DFT results

- diamond cubic Si, Al–vacancy pair (AlSi–VSi), charge -1, spin 1, about D3d symmetry, nucleus: Si with 4 Si at 2.35 to 2.36 Å, 3.96 Å from the atom with the most spin, mean of 12 alike: DD-PBE0 on HSE06 geometries (remark: the ground state is unsure) Voronoi spin population of the atom 0.020 electrons